{"compound": "oxygen vacancy (V_O) in amorphous indium gallium zinc oxide with In:Ga:Zn = 2:1:2", "system": "sample-averaged", "method": "HISS + transition-state theory with r2SCAN prefactors", "remark": "a learned potential made the glass; not checked against measurements", "lg(D / cm² s⁻¹) at 100 °C, Fermi level at E_C, with trapping at charge 0": -24.5, "lg(D / cm² s⁻¹) at 200 °C, Fermi level at E_C, with trapping at charge 0": -19.5}
{"compound": "interstitial H in amorphous Sn-Zn oxide (Sn:Zn = 1:1)", "system": "155-atom sample no. 3", "method": "r2SCAN + transition-state theory", "remark": "a learned potential made the glass; the activation energy is too high, to judge by measurements on In-Ga-Zn oxides", "log10(D [cm²/s]) (q = +1, T = 100 °C)": -15.6, "log10(D [cm²/s]) (q = +1, T = 200 °C)": -12.8, "log10(D [cm²/s]) (q = +1, T = 300 °C)": -11.0, "log10(D [cm²/s]) (q = +1, T = 400 °C)": -9.7}
{"compound": "H_i defect in amorphous In-Ga-Zn oxide, cation ratio In:Ga:Zn = 4:1:1", "system": "sample-averaged", "method": "HSE06 (relaxed in HSE06) + transition-state theory with r2SCAN prefactors", "remark": "a learned potential made the glass; the activation energy is too high, to judge by measurements", "log10(D [cm²/s]) (q = +1, T = 100 °C)": -18.7, "log10(D [cm²/s]) (q = +1, T = 200 °C)": -15.0, "log10(D [cm²/s]) (q = +1, T = 300 °C)": -12.6, "log10(D [cm²/s]) (q = +1, T = 400 °C)": -10.9}
{"compound": "interstitial hydrogen in amorphous indium silicon oxide (In:Si = 14:1)", "system": "structure 1, 152 atoms per cell", "method": "HISS + transition-state theory with r2SCAN prefactors", "remark": "a learned potential made the glass; the activation energy is too high, to judge by measurements on In-Ga-Zn oxides", "log10(D [cm²/s]) (q = +1, T = 100 °C)": -19.6, "log10(D [cm²/s]) (q = +1, T = 200 °C)": -15.7, "log10(D [cm²/s]) (q = +1, T = 300 °C)": -13.2, "log10(D [cm²/s]) (q = +1, T = 400 °C)": -11.4}
{"compound": "H_i defect in amorphous In-Ga-Mg oxide, cation ratio In:Ga:Mg = 1:1:1", "system": "structure 3, 154 atoms per cell", "method": "HSE06 + transition-state theory with r2SCAN prefactors", "remark": "a learned potential made the glass; the activation energy is too high, to judge by measurements on In-Ga-Zn oxides", "log10(D [cm²/s]) (q = +1, T = 100 °C)": -21.1, "log10(D [cm²/s]) (q = +1, T = 200 °C)": -16.9, "log10(D [cm²/s]) (q = +1, T = 300 °C)": -14.1, "log10(D [cm²/s]) (q = +1, T = 400 °C)": -12.2}
{"compound": "H_i defect in amorphous In-Ga-Zn oxide, cation ratio In:Ga:Zn = 1:1:4", "system": "structure 5, 156 atoms per cell", "method": "HSE06 (relaxed in HSE06) + transition-state theory with r2SCAN prefactors", "remark": "a learned potential made the glass; the activation energy is too high, to judge by measurements", "log10(D [cm²/s]) (q = +1, T = 100 °C)": -17.8, "log10(D [cm²/s]) (q = +1, T = 200 °C)": -14.1, "log10(D [cm²/s]) (q = +1, T = 300 °C)": -11.7, "log10(D [cm²/s]) (q = +1, T = 400 °C)": -10.0}
{"compound": "interstitial hydrogen in amorphous tin zinc oxide (Sn:Zn = 1:2)", "system": "structure 2, 154 atoms per cell", "method": "r2SCAN + transition-state theory", "remark": "a learned potential made the glass; the activation energy is too high, to judge by measurements on In-Ga-Zn oxides", "lg(D / cm² s⁻¹) at 100 °C, Fermi level at E_C, with trapping at charge -1": -14.4, "lg(D / cm² s⁻¹) at 200 °C, Fermi level at E_C, with trapping at charge -1": -11.4, "lg(D / cm² s⁻¹) at 300 °C, Fermi level at E_C, with trapping at charge -1": -9.5, "lg(D / cm² s⁻¹) at 400 °C, Fermi level at E_C, with trapping at charge -1": -8.3}
{"compound": "interstitial H in amorphous In-Hf-Zn oxide (In:Hf:Zn = 3:1:2)", "system": "mean over samples", "method": "r2SCAN + transition-state theory", "remark": "a learned potential made the glass; the activation energy is too high, to judge by measurements on In-Ga-Zn oxides", "lg(D / cm² s⁻¹) at 100 °C, Fermi level at E_C, with trapping at charge -1": -18.6, "lg(D / cm² s⁻¹) at 200 °C, Fermi level at E_C, with trapping at charge -1": -15.0, "lg(D / cm² s⁻¹) at 300 °C, Fermi level at E_C, with trapping at charge -1": -12.7, "lg(D / cm² s⁻¹) at 400 °C, Fermi level at E_C, with trapping at charge -1": -11.1}
{"compound": "interstitial hydrogen in amorphous indium gallium oxide (In:Ga = 3:1)", "system": "structure 6, 180 atoms per cell", "method": "HISS + transition-state theory with r2SCAN prefactors", "remark": "a learned potential made the glass; the activation energy is too high, to judge by measurements", "log10(D [cm²/s]) (q = +1, T = 100 °C)": -16.3}
{"compound": "interstitial hydrogen in amorphous indium hafnium oxide (In:Hf = 5:1)", "system": "structure 2, 155 atoms per cell", "method": "HSE06 (relaxed in HSE06) + transition-state theory with r2SCAN prefactors", "remark": "a learned potential made the glass; the activation energy is too high, to judge by measurements on In-Ga-Zn oxides", "log10(D [cm²/s]) (q = +1, T = 100 °C)": -16.7, "log10(D [cm²/s]) (q = +1, T = 200 °C)": -13.5, "log10(D [cm²/s]) (q = +1, T = 300 °C)": -11.4, "log10(D [cm²/s]) (q = +1, T = 400 °C)": -9.9}
{"compound": "interstitial hydrogen in amorphous indium magnesium oxide (In:Mg = 5:1)", "system": "structure 1, 145 atoms per cell", "method": "HSE06 (relaxed in HSE06) + transition-state theory with r2SCAN prefactors", "remark": "a learned potential made the glass; the activation energy is too high, to judge by measurements on In-Ga-Zn oxides", "log10(D [cm²/s]) (q = +1, T = 100 °C)": -19.1, "log10(D [cm²/s]) (q = +1, T = 200 °C)": -15.5, "log10(D [cm²/s]) (q = +1, T = 300 °C)": -13.3, "log10(D [cm²/s]) (q = +1, T = 400 °C)": -11.7}
{"compound": "oxygen vacancy in amorphous In–Zn–O (In:Zn = 1:3)", "system": "sample-averaged", "method": "r2SCAN + transition-state theory", "remark": "a learned potential made the glass; not checked against measurements", "log10(D [cm²/s]) (q = +2, T = 100 °C)": -18.9, "log10(D [cm²/s]) (q = +2, T = 200 °C)": -15.1, "log10(D [cm²/s]) (q = +2, T = 300 °C)": -12.7, "log10(D [cm²/s]) (q = +2, T = 400 °C)": -11.1}